Simulation summary

| formula | space group | method | mean electron effective mass [electron masses] |
|---|---|---|---|
| diiodine tetroxide | P2₁/c, no. 14 | r2SCAN+rVV10 | 1.10 |
| TlBrF | Pm | r2SCAN+rVV10 | 1.00 |